Computed values

## ordered Mg0.5Zn0.5O (Pmn2_1)
PBE results
volume: 12.3 Å³/atom